Ag6 Au1 Ba2 Zn1 (C2/m) by r2SCAN → Fermi-level density of states g(EF) in the presence of SOC 0.46 per eV per atom
Au1 Ni2 Pd3 (P4/mmm) by r2SCAN → Fermi-level density of states g(EF) in the presence of SOC 0.99 per eV per atom